DFT results

Q: What does B3LYP-D4/C-PCM give for the second intermediate in the aqueous cleavage of the Si-N bond of SiCl(OH)2-NHSiH3 (a cluster model of nitride with leftover Cl) by two HF (3 further explicit waters, etchant at 1 mol/L, its parts already together, associative path; at this point: adduct)?
A: The internuclear distance of the scissile Si–N bond to the leaving group is 1.898 angstrom, the interatomic distance between Si and F in the new bond is 1.628 angstrom and the angle of the new bond relative to the bond to the leaving group is 90 degrees.

Q: What does B3LYP-D4/C-PCM give for the third intermediate in the aqueous cleavage of the Si-N bond of SiF3-NHSiH3 (a cluster model of silicon nitride) by HF2⁻ (2 further explicit waters, etchant at 1 mol/L, associative path; at this point: adduct)?
A: The internuclear distance of the scissile Si–N bond to the leaving group is 1.974 angstrom, the interatomic distance between Si and O in the new bond is 1.791 angstrom and the angle of the new bond relative to the bond to the leaving group is 89 degrees.

Q: What does ωB97X-D3(BJ) give for the reactant complex of the gas-phase reaction Ru(cyclo[CHCHCHCHN])(EtCp) + Si(OH)3(Si(OH)3) → Ru(Si(OH)3)(EtCp) + Si(OH)3(cyclo[NCHCHCHCH]) (singlet; second reactant: a molecular model of an oxygen vacancy, which is an Si-Si bond; surface modeled: silica)?
A: The d(Si–N) for the bond formed by the reaction is 3.61 angstrom and the Mayer bond order of the new Si–N bond made by the reaction is 0.00.

Task: estimate the B3LYP-D4/C-PCM result for transition state 1 of the Si(NH2)(OH)2-N(SiH3)2 + H2PO4⁻ reaction in water (Si-N cleavage, silicon nitride cluster model) (3 further explicit waters, etchant at 1 mol/L, associative path; at this point: Si-O forms).
Answer: internuclear distance of the scissile Si–N bond to the leaving group 1.713 angstrom, magnitude of the imaginary vibrational frequency 107 1/cm, d(Si–O) of the forming bond 2.529 angstrom and entering group–reaction centre–leaving group angle 88 degrees

Q: What does B3LYP-D4/C-PCM give for the sixth intermediate in the aqueous cleavage of the Si-N bond of SiF2-NH in the ring SiF2NH(SiH2NH)3 (a cluster model of silicon nitride) by water (helped by H3PO4) (3 further explicit waters, etchant at 1 mol/L, associative path; at this point: adduct)?
A: The internuclear distance of the scissile Si–N bond to the leaving group is 1.921 angstrom.

Q: What does B3LYP-D4/C-PCM give for the third transition state in the aqueous cleavage of the Si-N bond of Si(NHSiH3)(NH2)2-NH2 (a cluster model of silicon nitride) by OH⁻ with N(CH3)4⁺ (3 further explicit waters, etchant at 1 mol/L, its parts already together, associative path; at this point: Si-N breaks)?
A: The internuclear distance of the scissile Si–N bond to the leaving group is 2.625 angstrom and the magnitude of the imaginary vibrational frequency is 108 1/cm.

Task: estimate the B3LYP-D4/C-PCM result for the sixth transition state in the aqueous cleavage of the Si-N bond of Si(OSiH3)(NH2)2-NHSiH3 (a cluster model of silicon oxynitride) by water (helped by NH3) (3 further explicit waters, etchant at 1 mol/L, associative path; at this point: Si-N breaks).
Answer: internuclear distance of the scissile Si–N bond to the leaving group 2.428 angstrom and magnitude of the imaginary vibrational frequency 132 1/cm

Task: estimate the B3LYP-D4/C-PCM result for the second transition state in the aqueous cleavage of the Si-N bond of Si(NH2)F2-N(SiH3)2 (a cluster model of silicon nitride) by HF2⁻ with NH4⁺ (3 further explicit waters, etchant at 1 mol/L, its parts already together, associative path; at this point: H transfer).
Answer: internuclear distance of the scissile Si–N bond to the leaving group 1.736 angstrom and magnitude of the imaginary vibrational frequency 855 1/cm

Q: What does B3LYP-D4/C-PCM give for the second reaction intermediate for cleavage of the Si–N bond in Si(NH2)F2-NHSiH3 (silicon nitride cluster model) by H2PO4⁻ in aqueous solution (3 further explicit waters, etchant at 1 mol/L, associative path; at this point: adduct)?
A: The internuclear distance of the scissile Si–N bond to the leaving group is 1.763 angstrom.

Q: What does B3LYP-D4/C-PCM give for the second intermediate formed when the Si–N bond of the silicon nitride cluster model Si(OH)3–NHSi(NH2)3 is cleaved by acid hydrolysis with H3O⁺ in water (3 further explicit waters, etchant at 1 mol/L, associative path; at this point: adduct)?
A: The internuclear distance of the scissile Si–N bond to the leaving group is 2.075 angstrom.

Task: estimate the B3LYP-D4/C-PCM result for the third intermediate in breaking the Si-N bond of the silicon nitride model cluster SiF3-NHSiH3 with H3PO4 in water (6 further explicit waters, etchant at 1 mol/L, associative path; at this point: adduct).
Answer: internuclear distance of the scissile Si–N bond to the leaving group 1.964 angstrom

Task: estimate the B3LYP-D4/C-PCM result for the aqueous-phase TS2 for Si-N bond dissociation of the silicon nitride cluster SiF3-NHSiF3 by F⁻ (3 further explicit waters, etchant at 1 mol/L, associative path; at this point: Si-O forms).
Answer: internuclear distance of the scissile Si–N bond to the leaving group 1.759 angstrom, magnitude of the imaginary vibrational frequency 81 1/cm, d(Si–O) of the forming bond 2.764 angstrom and entering group–reaction centre–leaving group angle 79 degrees

Task: estimate the B3LYP-D4/C-PCM result for the fourth transition state in the aqueous cleavage of the Si-N bond of Si(OH)3-NHSiH3 (a cluster model of silicon nitride) by water (4 further explicit waters, in pure water, associative path; at this point: Si-N breaks).
Answer: internuclear distance of the scissile Si–N bond to the leaving group 2.372 angstrom and magnitude of the imaginary vibrational frequency 175 1/cm

Task: estimate the B3LYP-D4/C-PCM result for the second transition state in the aqueous cleavage of the Si-N bond of SiCl(OH)2-NHSiH3 (a cluster model of nitride with leftover Cl) by H2PO4⁻ (3 further explicit waters, etchant at 1 mol/L, associative path; at this point: H transfer).
Answer: internuclear distance of the scissile Si–N bond to the leaving group 1.796 angstrom and magnitude of the imaginary vibrational frequency 939 1/cm

Task: estimate the B3LYP-D4/C-PCM result for the first intermediate in the aqueous cleavage of the Si-N bond of Si(OH)2F-NHSiH3 (a cluster model of silicon nitride) by HF with H3PO4 (3 further explicit waters, etchant at 1 mol/L, its parts already together, associative path; at this point: adduct).
Answer: internuclear distance of the scissile Si–N bond to the leaving group 1.961 angstrom

Task: estimate the B3LYP-D4/C-PCM result for the second intermediate in the aqueous cleavage of the Si-N bond of Si(OSiH3)3-NHSiH3 (a cluster model of silicon oxynitride) by HO2⁻ (keeping its O-O bond) (3 further explicit waters, etchant at 1 mol/L, associative path; at this point: adduct).
Answer: internuclear distance of the scissile Si–N bond to the leaving group 1.969 angstrom

Q: What does B3LYP-D4/C-PCM give for the intermediate in the aqueous cleavage of the Si-N bond of Si(CH3)3-NHSiH3 (a cluster model of SiCN) by F⁻ with NH4⁺ (3 further explicit waters, etchant at 1 mol/L, its parts already together, associative path; at this point: adduct)?
A: The internuclear distance of the scissile Si–N bond to the leaving group is 2.117 angstrom, the interatomic distance between Si and F in the new bond is 1.882 angstrom and the angle of the new bond relative to the bond to the leaving group is 179 degrees.

Task: estimate the B3LYP-D4/C-PCM result for the fourth intermediate in the aqueous cleavage of the Si-N bond of Si(NHSiH3)F2-NHSiH3 (a cluster model of silicon nitride) by H2F3⁻ (3 further explicit waters, etchant at 1 mol/L, associative path; at this point: adduct).
Answer: internuclear distance of the scissile Si–N bond to the leaving group 1.951 angstrom

Q: What does B3LYP-D4/C-PCM give for the second transition state in the aqueous cleavage of the Si-N bond of Si(OH)3-N(SiH3)2 (a cluster model of silicon nitride) by water (helped by acetic acid) (3 further explicit waters, etchant at 1 mol/L, associative path; at this point: Si-N breaks and H transfer)?
A: The internuclear distance of the scissile Si–N bond to the leaving group is 2.061 angstrom and the magnitude of the imaginary vibrational frequency is 680 1/cm.

Q: What does B3LYP-D4/C-PCM give for the sixth transition state in the aqueous cleavage of the Si-N bond of Si(NH2)2(OH)-NHSiH3 (a cluster model of silicon nitride) by water (6 further explicit waters, in pure water, associative path; at this point: Si-N breaks)?
A: The internuclear distance of the scissile Si–N bond to the leaving group is 2.390 angstrom and the magnitude of the imaginary vibrational frequency is 155 1/cm.

Q: What does B3LYP-D4/C-PCM give for the third intermediate in the aqueous cleavage of the Si-N bond of Si(OH)3-NHSiH3 (a cluster model of silicon nitride) by F⁻ (6 further explicit waters, etchant at 1 mol/L, associative path; at this point: adduct)?
A: The internuclear distance of the scissile Si–N bond to the leaving group is 2.110 angstrom, the interatomic distance between Si and F in the new bond is 1.718 angstrom and the angle of the new bond relative to the bond to the leaving group is 172 degrees.

Q: What does B3LYP-D4/C-PCM give for TS3 for Si–N cleavage in Si(NH2)3-NH2 (Si3N4 cluster model) by H3PO4 in water (4 further explicit waters, etchant at 1 mol/L, associative path; at this point: H transfer)?
A: The internuclear distance of the scissile Si–N bond to the leaving group is 1.798 angstrom and the magnitude of the imaginary vibrational frequency is 954 1/cm.

Q: What does B3LYP-D4/C-PCM give for the second saddle point along the path for aqueous-phase Si–N cleavage by H2F3⁻ in a Si(NHSiH3)(NH2)2–NHSiH3 cluster representing silicon nitride (3 further explicit waters, etchant at 1 mol/L, associative path; at this point: 2 H transfers)?
A: The internuclear distance of the scissile Si–N bond to the leaving group is 1.726 angstrom and the magnitude of the imaginary vibrational frequency is 1015 1/cm.

Q: What does B3LYP-D4/C-PCM give for the first transition state for Si-N bond cleavage in the silicon nitride cluster model SiF3-NHSi(OH)3 by H3PO4 in water (3 further explicit waters, etchant at 1 mol/L, associative path; at this point: Si-O forms) (remark: the vibrations don't confirm a saddle)?
A: The internuclear distance of the scissile Si–N bond to the leaving group is 1.679 angstrom, the magnitude of the imaginary vibrational frequency is 26 1/cm, the d(Si–O) of the forming bond is 2.619 angstrom and the entering group–reaction centre–leaving group angle is 82 degrees.

Task: estimate the ωB97X-D3(BJ) result for an intermediate of the gas-phase silylation Ir(Me-amd)(CO)2 + Si2H6 → Ir(SiH3)(CO)2 + SiH3N(C(CH3)(NCH3))(CH3) (singlet, whose only reacting bonds are the old Ir-N and the new Ir-Si; Me-amd: N,N'-dimethylacetamidinate).
Answer: d(Si–N) for the bond formed by the reaction 2.95 angstrom and Mayer bond order of the new Si–N bond made by the reaction 0.03

Task: estimate the B3LYP-D4/C-PCM result for TS3 for Si–N cleavage in Si(NH2)(OH)2-N(SiH3)2 (Si3N4 cluster model) by HF in water (3 further explicit waters, etchant at 1 mol/L, associative path; at this point: H transfer).
Answer: internuclear distance of the scissile Si–N bond to the leaving group 2.016 angstrom and magnitude of the imaginary vibrational frequency 543 1/cm

Task: estimate the B3LYP-D4/C-PCM result for the first transition state in the aqueous cleavage of the Si-N bond of Si(NH2)2(OH)-NHSiH3 (a cluster model of silicon nitride) by water (6 further explicit waters, in pure water, associative path; at this point: Si-O forms).
Answer: internuclear distance of the scissile Si–N bond to the leaving group 1.724 angstrom, magnitude of the imaginary vibrational frequency 140 1/cm, d(Si–O) of the forming bond 2.364 angstrom and entering group–reaction centre–leaving group angle 84 degrees

Q: What does B3LYP-D4/C-PCM give for the seventh transition state in the aqueous cleavage of the Si-N bond of Si(OSiH3)(NH2)2-NHSiH3 (a cluster model of silicon oxynitride) by H3PO4 with H3O⁺ (3 further explicit waters, etchant at 1 mol/L, its parts already together, associative path; at this point: Si-N breaks)?
A: The internuclear distance of the scissile Si–N bond to the leaving group is 2.924 angstrom and the magnitude of the imaginary vibrational frequency is 73 1/cm.

Task: estimate the B3LYP-D4/C-PCM result for TS2 for cleavage of the Si–N bond of Si(NH2)2(OH)–NHSiH3 (silicon nitride cluster model) by aqueous HF (2 further explicit waters, etchant at 1 mol/L, associative path; at this point: H transfer).
Answer: internuclear distance of the scissile Si–N bond to the leaving group 1.738 angstrom and magnitude of the imaginary vibrational frequency 64 1/cm

Task: estimate the B3LYP-D4/C-PCM result for the first transition state for Si-N bond cleavage in the silicon nitride cluster model Si(OH)3-NH2 by H3PO4 in water (no further explicit waters, etchant at 1 mol/L, associative path; at this point: Si-O forms).
Answer: internuclear distance of the scissile Si–N bond to the leaving group 1.826 angstrom, magnitude of the imaginary vibrational frequency 58 1/cm, d(Si–O) of the forming bond 2.980 angstrom and entering group–reaction centre–leaving group angle 165 degrees

Q: What does B3LYP-D4/C-PCM give for the third intermediate in the aqueous cleavage of the Si-N bond of SiF3-NHSi(OH)3 (a cluster model of silicon nitride) by F⁻ (3 further explicit waters, etchant at 1 mol/L, associative path; at this point: adduct)?
A: The internuclear distance of the scissile Si–N bond to the leaving group is 1.986 angstrom, the interatomic distance between Si and O in the new bond is 1.771 angstrom and the angle of the new bond relative to the bond to the leaving group is 86 degrees.

Q: What does B3LYP-D4/C-PCM give for the fourth transition state in the aqueous cleavage of the Si-N bond of Si(NH2)2(OH)-NH2 (a cluster model of silicon nitride) by F⁻ (3 further explicit waters, etchant at 1 mol/L, associative path; at this point: Si-N breaks)?
A: The internuclear distance of the scissile Si–N bond to the leaving group is 2.408 angstrom and the magnitude of the imaginary vibrational frequency is 163 1/cm.